formula & case & theory & remark & result \\
\hline
AlN(10-10), with one OH on each top Al and one H on each top N & band of the N-H stretch of weakly hydrogen-bonded NH bonded to three Al (the lower in wavenumber of 2 such; one mode per cell) at the reacting site after the step O-H* + MoO2Cl2 → O-MoO2Cl* + HCl, 0.9 nm² cell & r2SCAN+rVV10 & the product may have lower forms & mean length of the stretching bonds 1.028 Å; Cartesian force constant between the bond's two atoms (along the bond) 36.8 eV/Å²; hydrogen-bond length from H to O 2.29 Å \\
ZB GaAs & Os atom occupying a Ga lattice site, charge 0, spin 1/2, about C3v symmetry, nucleus: As with 1 Os at 2.40 Å and 3 Ga at 2.46 Å, 2.4 Å from the atom with the most spin & r2SCAN on HSE06 geometries & sensitive to the k-mesh; the isotropic part lacks core polarization; in a test radical the isotropic part was over 25% off the all-electron value & isotropic ⁷⁵As hyperfine coupling a 133 MHz; axial ⁷⁵As hyperfine coupling b (A∥ = a + 2b) 20.0 MHz \\